{"formula": "HNEtMe adsorbed on bare monoclinic ZrO2(-111)", "case": "coverage 0.75 per nm², intact", "xc": "r2SCAN+rVV10", "adsorption energy, negative when adsorption is favourable [eV]": -1.58}
{"formula": "CH2 on TiN(111) with surface NH groups at full coverage in the next nitrogen lattice positions", "case": "intact molecule, surface coverage 1.08 nm^-2", "xc": "vdW-DF2", "remark": "not checked against measurements; an idealized termination; at best metastable, as a reacted form is lower in r2SCAN+rVV10", "adsorption energy, negative when adsorption is favourable [eV]": -2.09}
{"formula": "adsorbed C2H2 on amorphous Al2O3 at an OH coverage of 7.2 groups per nm²", "case": "intact molecule, surface coverage 0.90 nm^-2", "xc": "rev-vdW-DF2//r2SCAN+rVV10", "remark": "not checked against measurements; one small patch, and a learned potential made the glass; the surface is metastable, as it has a lower form; at best metastable, as a reacted form is lower in r2SCAN+rVV10", "adsorption energy, negative when adsorption is favourable [eV]": -0.40}
{"formula": "Rh(111) slab with adsorbed atomic I", "xc": "RPBE//rev-vdW-DF2", "remark": "the same calculation in rev-vdW-DF2 missed its lab check", "surface binding energy of the adsorbate, E_b (negative if bound) [eV]": -2.64, "ΔE_f [HI(g)/H2(g) reference] [eV]": -1.61}
{"formula": "TaCl5 on Al-terminated Al3Ta(110)", "xc": "RPBE//rev-vdW-DF2", "remark": "the same calculation in rev-vdW-DF2 missed its lab check", "surface binding energy of the adsorbate, E_b (negative if bound) [eV]": -0.93, "formation energy E_f with respect to solid tantalum and gaseous HCl and H2 [eV]": -4.67}
{"formula": "SOCl2/(2×2)-O/Ru(0001) with a quarter monolayer of hcp-site O", "case": "intact molecule, surface coverage 0.99 nm^-2", "xc": "rev-vdW-DF2", "remark": "not checked against measurements; at best metastable, as a reacted form is lower in r2SCAN+rVV10", "adsorption energy, negative when adsorption is favourable [eV]": -0.76}
{"formula": "SiH2(NHtBu)2 adsorbed on β-Si3N4(0001) with 6.0 OH and 6.0 NH per nm²", "case": "coverage 0.67 per nm², intact", "xc": "ωB97M-V//r2SCAN+rVV10", "remark": "not checked against measurements; the surface is metastable, as it has a lower form", "adsorption energy, negative when adsorption is favourable [eV]": -0.95}
{"formula": "O-precovered Mo(110) (10.7 O per nm²) with adsorbed NO", "case": "slab area 1.12 × 10⁻¹⁴ cm² per cell", "xc": "rev-vdW-DF2", "remark": "this method missed its lab check on clean surfaces; the layer rearranges into a higher form than its reference, and a lower one may exist; the layer has a lower arrangement that the search missed", "surface binding energy of the adsorbate, E_b (negative if bound) [eV]": -3.15, "E_ads − E_ads(clean surface), positive if weaker [eV]": 0.68}
{"formula": "MeOH adsorbed on AlN(0001), with NH2 on three in four of the top Al atoms and NH3 on the rest", "case": "intact molecule, surface coverage 1.00 nm^-2", "xc": "ωB97M-V//r2SCAN+rVV10", "remark": "not checked against measurements; the slab has an unscreened polarization field", "adsorption energy, negative when adsorption is favourable [eV]": -0.40}
{"formula": "BF3 on the bare nickel (111) surface", "case": "intact molecule, surface coverage 1.20 nm^-2", "xc": "rev-vdW-DF2", "remark": "the same calculation in r2SCAN+rVV10 missed its lab check", "adsorption energy, negative when adsorption is favourable [eV]": -0.19}
{"formula": "SiBr3I adsorbed on Si-terminated NbSi2(10-12)", "xc": "r2SCAN+rVV10//rev-vdW-DF2", "remark": "the same calculation in rev-vdW-DF2 missed its lab check", "surface binding energy of the adsorbate, E_b (negative if bound) [eV]": -0.65, "ΔE_form (ref. HBr(g), SiH4(g), HI(g), H2(g)) [eV]": -3.68}
{"formula": "NH3 on the Si(100)-(2×1):Cl surface, one Cl on every dimer atom", "case": "intact molecule, surface coverage 0.85 nm^-2", "xc": "ωB97M-V//r2SCAN+rVV10", "remark": "not checked against measurements", "adsorption energy, negative when adsorption is favourable [eV]": -0.26}